Zn₂Pt₃Ba (041) surface (Cmmm) by r²SCAN+rVV10 => workfunction 3.4 eV
Al₃Ga₅O₁₂ (Cm) by DFT-HSE06 => net magnetic moment μ 0.0 Bohr magnetons per atom
GaSc₂GeO₂ (P4/mmm) by DFT-PBEsol => ρ_calc 4.71 g/cm³, decomposition energy (negative if stable) 129 meV atom⁻¹, Fermi-level density of states 0.30 per eV per atom
AuSr₂Sb (Fm-3m), temperature: 300 by Boltzmann equation in PBEsol => average phonon linewidth-to-frequency ratio at room temperature from the Boltzmann transport equation with PBEsol 8.82 %
NiCa₂LiN₂ (P-4m2) by DFT-r2SCAN => ρ_calc 3.24 g/cm³, decomposition energy (negative if stable) 42 meV atom⁻¹, atomisation energy per atom 4.07 eV per atom, Fermi-level density of states 0.13 per eV per atom
MnPd6Tl (I4mm) by DFT-r2SCAN (remark: the magnetic order is undecided) => net magnetic moment μ 0.6 Bohr magnetons per atom
Zr₄O₇F (Imm2) by DFT-r2SCAN => formation energy from the elements -3.6 eV per atom
Sc4Ga4Ti7GeNb4Sb4O48 (Cm) by DFT-r2SCAN => ρ_calc 5.23 g/cm³, decomposition energy (negative if stable) 41 meV atom⁻¹, atomisation energy per atom 6.01 eV per atom
NbBO4 (I41/amd), temperature: 300 by Boltzmann equation in r²SCAN => r2SCAN BTE lattice thermal conductivity at room temperature, averaged over x, y and z 38.41 W m-1 K-1, 300 K lattice thermal conductivity (LTC) in the lowest-κ direction from r2SCAN Boltzmann transport calculations 34.55 W m-1 K-1, max/min LTC anisotropy at room temperature (DFT-r2SCAN + BTE) 1.34, average phonon linewidth-to-frequency ratio at room temperature from the Boltzmann transport equation with r2SCAN 0.65 %, coherence fraction κ_C/(κ_P + κ_C) at room temperature from r2SCAN BTE calculations 1.22 %
Hg₂Mg (P4/nmm) by DFT-r2SCAN => ρ_calc 10.37 g/cm³, decomposition energy (negative if stable) 56 meV atom⁻¹, atomisation energy per atom 0.97 eV per atom, Fermi-level density of states 0.30 per eV per atom
NaPt2S3 (R-3m) by r²SCAN with the gap of HSE06, with independent particles => extinction coefficient k of the film at 193 nm 1.13, index of refraction of the film at 193 nm 2.23
Nb₂Bi₄PbO₁₁Te (Pmc2₁) by r²SCAN with the gap of HSE06, with independent particles => extinction coefficient k of the film at 248 nm 1.75, index of refraction of the film at 248 nm 2.93
monoclinic BaIrO3 (C2/m) by r²SCAN, from the optical spectrum => intraband plasma energy ħω_p 0.47 eV
LaGdO₃ (lanthanum gadolinium oxide) (Pna2₁) by DFT-r2SCAN => lowest optical phonon frequency at Γ 53 cm^-1
TaHg₄Bi₂O₃F₇ (Pc) by r²SCAN+rVV10 => bulk modulus B 69 GPa
Pd3PtZn4 (I4/mmm), (116) surface by DFT-r2SCAN => workfunction 4.6 eV
IrSbTe (P2₁3), temperature: 300 by Boltzmann equation in PET-MAD, on a structure that the potential relaxed and DFT didn't => fractional contribution of the wave-like channel to κ_ph at room temperature from the BTE using a machine-learning potential (MLP) 0.45 %, four-phonon scattering rate normalized to the total rate for heat-carrying phonons at room temperature (BTE with MLP force constants) 4.1 %, κ-weighted median phonon MFP (MLIP, BTE, 300 K) 80.4 nm, phonon thermal conductivity along a at room temperature from the BTE with MLIP force constants 16.97 W m-1 K-1, b-axis lattice thermal conductivity at room temperature (machine-learned interatomic potential, phonon BTE) 16.97 W m-1 K-1, c-axis lattice thermal conductivity at room temperature from the Boltzmann transport equation with a machine-learned potential 16.97 W m-1 K-1
TaCuAg₂S₄ (100) surface (P-42m) by DFT-r2SCAN => VBM depth below vacuum 4.5 eV
orthorhombic inverse perovskite Sr₃SiO by DFT-r2SCAN (remark: without LO-TO splitting) => highest optical phonon frequency at Γ 366 cm^-1
TlAu₂Li (Cmcm) by DFT-r2SCAN => ρ_calc 11.78 g/cm³, atomisation energy per atom 2.86 eV per atom, Fermi-level density of states 0.329 per eV per atom
Ge₃Si (P-4m2) by r²SCANh (remark: without LO-TO splitting) => highest optical phonon frequency at Γ 410 cm^-1
BeSiO₃ (R-3c) by DD-r²SCANH => computed band gap 10.0 eV
LiAl (lithium aluminide) (Pmma) by DFT-r2SCAN => shear modulus G 41 GPa, tensile modulus 92 GPa
PdAu3Be4 (Im-3m) by r²SCAN with the coupling to phonons => r2SCAN Sommerfeld coefficient 8.06 mJ/(mol K²)
NbBSe (P-3m1), spin-orbit: if heavy by phonons alone in r²SCAN, at 300 K => r2SCAN electron-phonon resistivity at room temperature, SOC-corrected where applicable 48.57 μΩ·cm, electronic mean free path ℓ at room temperature from r²SCAN, with any spin–orbit coupling correction included 9.7 nm
YScTe2Se2 (P-1), temperature: 300 by Boltzmann equation in PET-MAD, on a structure that the potential relaxed and DFT didn't => fractional contribution of the wave-like channel to κ_ph at room temperature from the BTE using a machine-learning potential (MLP) 12.90 %, four-phonon scattering rate normalized to the total rate for heat-carrying phonons at room temperature (BTE with MLP force constants) 6.1 %, κ-weighted median phonon MFP (MLIP, BTE, 300 K) 15.8 nm, phonon thermal conductivity along a at room temperature from the BTE with MLIP force constants 1.46 W m-1 K-1, b-axis lattice thermal conductivity at room temperature (machine-learned interatomic potential, phonon BTE) 1.37 W m-1 K-1, c-axis lattice thermal conductivity at room temperature from the Boltzmann transport equation with a machine-learned potential 1.28 W m-1 K-1
Si₅C₂N₄ (021) surface (Cmc2₁) by DFT-r2SCAN (remark: may be polar) => surface energy 3.3 J m⁻²
In₃Mg₄H₂ (I4/mmm) by DFT-PBEsol => shear modulus G 20 GPa, tensile modulus 52 GPa
spinel cadmium thioaluminate by DFT-r2SCAN => bulk modulus B 88 GPa [experiment: CdAl2S4 (defect chalcopyrite, I-4): bulk modulus 44.6 GPa (second-order Birch-Murnaghan fit, high-pressure X-ray diffraction)]
GaTi₃O (Cmcm) by DFT-r2SCAN => net magnetic moment μ 0.0 Bohr magnetons per atom
Bi₃Ir₂CoHf₃ (Imm2) by DFT-r2SCAN => bulk modulus B 143 GPa
Al₃V₈B₁₁O₃₃ (R32) by DFT-r2SCAN => shear modulus G 87 GPa, tensile modulus 229 GPa